Crystal	Space group	Method	Compression modulus [GPa]	lab value
Ni3O2(BO3)	Pbam	r2SCAN	203	-
double perovskite Sr2ScTaO6	P21/c, no. 14	r2SCAN	165	-
hexagonal DyMgPd	P-62m, no. 189	r2SCAN	77	-
tetragonal CrNi31	I4/mmm, no. 139	r2SCAN	213	-
tetragonal RhCu2Zn5	P4/mmm, no. 123	r²SCAN+rVV10	147	-
monoclinic Ge3TcS8F48	C2/m, no. 12	r²SCAN+rVV10	16	-
monoclinic Hf3FeGe3	C2/m, no. 12	r2SCAN	144	-
tetragonal Pd3CuZn4	P4/mmm, no. 123	r2SCAN	152	-
monoclinic FeGa31Sb24As8	Cm, no. 8	r²SCAN+rVV10	60	-
Pr12Ni6Cd	Im-3	r²SCAN+rVV10	48	-
monoclinic La4CoIn	C2/m, no. 12	LDA	46	-
Ag3Sb4Te8	R-3m	r²SCAN+rVV10	52	-
cubic MgB12	Fm-3m, no. 225	r2SCAN	209	-
triclinic RbSb2Se4	P-1, no. 2	r²SCAN+rVV10	22	-
cubic AlP	-	r²SCAN+rVV10	92	bulk modulus 95 GPa
Ni4Ga3Ge	R3	PBEsol	166	-
monoclinic Ag2HgGeS4	Pc, no. 7	r2SCAN	57	-
trigonal Hf2C	P-3m1, no. 164	r2SCAN	147	-
orthorhombic Hf24MnSi15	Imm2, no. 44	r2SCAN	147	-
tetragonal Ba3In2O5ClF	I4mm, no. 107	r2SCAN	61	-
orthorhombic Ba2YInTe5	Cmc21, no. 36	r²SCAN+rVV10	33	-
triclinic Na32Mn7SnO32	P1, no. 1	r²SCAN+U	58	-
MgSbF5	P21/c	r²SCAN+rVV10	50	-
tetragonal LiTb2Pd5	I4/mmm, no. 139	r2SCAN	118	-
monoclinic Pr2UN3	C2/m, no. 12	r²SCAN+rVV10	160	-
monoclinic Ag8Au(BC4N4)7(CN)4	Cm, no. 8	r2SCAN	11	-
orthorhombic Ga5As3Te3	Pmm2, no. 25	r2SCAN	49	-
orthorhombic Co3O2(BO3)	Pbam, no. 55	r²SCAN+U	189	-
triclinic Hg8Cd15MoSe16S8	P1, no. 1	r²SCAN+rVV10	53	-
Pd8Bi2Sb	C2/m	r2SCAN	129	-
tetragonal Cd11Zn4HfTe16	I-42m, no. 121	r²SCAN+rVV10	44	-
LiMnBO3	P-6	r²SCAN+U	103	-